First-principles data

Within r2SCAN, Ru4BaO8 (I4/m, no. 87) is found to have a maximum local magnetic moment of 0.57 Bohr magnetons, a saturation magnetic polarisation J_s of 0.00 T, an absolute value of the spin polarization at E_F of 0.00 % and an energy by which FM order is favored over the best competing order of -29 meV per magnetic atom.
ordered Sn0.75Ge0.25Te (R3m, no. 160) was studied in HSE06, where its calculated band gap equals 0.33 eV.